Ir4SrBaGe4 [#65] was studied in MACE-MPA-0 (machine-learned potential) (remark: without LO-TO splitting), where its top zone-centre optical mode equals 209 1/cm.
Within DFT-r2SCAN, K3H2F [#71] (at a pressure of 4.5 GPa) (remark: without LO-TO splitting) is found to have a top zone-centre optical mode of 842 1/cm.